Computed values

r²SCAN predicts that Os2AlSi (Fm-3m) has an E_form of -0.44 eV/atom. r²SCAN gives CsOsCl3 (P63/mmc) an E_form of -0.96 eV/atom. r2SCAN+rVV10 with independent particles and HSE06's gap, at long wavelengths gives Sc2MoO6 (P-31m) a zero-frequency birefringence at the independent-particle level of 0.070 and a zero-frequency IPA refractive index n(0) of 2.48. r²SCAN predicts that sperrylite (PtAs2) has a magnetic moment per atom of 0.00 μ_B/atom.